Computed values

Q: What does r²SCAN+rVV10 give for the etch step *ReF + *F → ReF2(g) (the Re is an adatom, and takes F from the terrace) on Re(0001) with 1.0×10¹⁴ F/cm² on its terrace (cell area 1.05 nm²)?
A: The interatomic Re-F distance in the activated complex (bond made by the reaction) is 2.24 Å, the length of the shortest of 3 scissile Re-F bonds in the transition-state geometry is 2.11 Å, the Re–F separation at the saddle point (longest of 3 bonds broken in the reaction) is 3.82 Å and the lower bound on the imaginary frequency of the transition state is 85 cm^-1.